{"formula": "AgCs₂F₆Pb", "sg": "Fm3̄m", "xc": "TM", "density of states within about 0.2 eV of the Fermi level [states/eV per atom]": 0.153}
{"formula": "NiPdSi₂", "sg": "Pmn2₁", "xc": "MS-PBEl", "density of states within about 0.2 eV of the Fermi level [states/eV per atom]": 0.290}